First-principles data

At the LAK level, triclinic ordered Pd4AuAl0.5In0.5 in P-1 shows an electronic DOS in a window of about ±0.4 eV centered on the Fermi energy of 0.485 states/eV per atom.
According to mBEEF, tetragonal WVGe in P4/nmm has an electronic DOS in a window of about ±0.4 eV centered on the Fermi energy of 0.706 states/eV per atom.
According to r2SCAN, monoclinic La3Fe2RuCo6 in C2/m has an electronic DOS in a window of about ±0.4 eV centered on the Fermi energy of 0.859 states/eV per atom, a spin polarization around the Fermi energy of -40.10 %, a highest Γ-point phonon frequency of the simulation cell of 286.3 cm⁻¹, a largest on-site spin moment of 2.739 Bohr magnetons and a mixing enthalpy with respect to R-3m LaRuCo2 and R-3m LaFeCo2 of 3.142 meV/atom.
According to BLYP+SOC, CuPdNi2 in P2/m has an electronic DOS in a window of about ±0.4 eV centered on the Fermi energy of 1.317 states/eV per atom, a largest on-site spin moment of 0.572 Bohr magnetons and a highest atom-resolved orbital moment m_L in absolute value of 0.059 Bohr magnetons.
At the AM05 level, tetragonal Ta4Nb4NiPd3 in I4mm (6 GPa) shows an electronic DOS in a window of about ±0.4 eV centered on the Fermi energy of 0.748 states/eV per atom.
At the HISS level, BaPb3-type yttrium trialuminide shows an electronic DOS in a window of about ±0.4 eV centered on the Fermi energy of 0.279 states/eV per atom.
At the PBEsol level, orthorhombic LaZn3Si in Fmm2 shows an electronic DOS in a window of about ±0.4 eV centered on the Fermi energy of 0.292 states/eV per atom.
At the TM level, SrMgPdSi2 in F222 shows an electronic DOS in a window of about ±0.4 eV centered on the Fermi energy of 0.349 states/eV per atom.
According to WC, hexagonal molybdenum diboride (MoB2) in P6_3/mmc has an electronic DOS in a window of about ±0.4 eV centered on the Fermi energy of 0.273 states/eV per atom.
According to HSE06, monoclinic IrRhPt10 in C2/m has an electronic DOS in a window of about ±0.4 eV centered on the Fermi energy of 1.097 states/eV per atom and a highest Γ-point phonon frequency of the simulation cell of 208.1 cm⁻¹.
According to r2SCAN+SOC, orthorhombic Sr2IrPtGe6 in Amm2 has an electronic DOS in a window of about ±0.4 eV centered on the Fermi energy of 0.304 states/eV per atom and a mixing enthalpy with respect to I4mm SrIrGe3 and I4mm SrPtGe3 of -5.637 meV/atom.
At the WC level, HfNb2Ti3N6 in P312 shows an electronic DOS in a window of about ±0.4 eV centered on the Fermi energy of 0.527 states/eV per atom.
At the LDA level, Sn2Cd4SeTe5 in P3m1 (on the lattice of Sn2Ge4SeTe5) (remark: doubtful) shows an electronic DOS in a window of about ±0.4 eV centered on the Fermi energy of 0.279 states/eV per atom.
According to BEEF-vdW, hexagonal ScZn2 in P-62m has an electronic DOS in a window of about ±0.4 eV centered on the Fermi energy of 0.594 states/eV per atom and an energy difference ΔE with respect to the P6/mmm phase of 16.47 meV/atom.
According to PBEsol, V8SiGe3 in P422 (on the lattice of Mo8SiGe3) has an electronic DOS in a window of about ±0.4 eV centered on the Fermi energy of 1.161 states/eV per atom.
According to WC, orthorhombic Y3Lu3Al2O2 in Fmmm has an electronic DOS in a window of about ±0.4 eV centered on the Fermi energy of 0.583 states/eV per atom.